Simulation summary

We ran v2-sregTM on Zr2TiIr2In3 in Amm2 (remark: doubtful) and found that its electronic density of states near the Fermi level (within about 0.2 eV) is 0.337 states/eV per atom.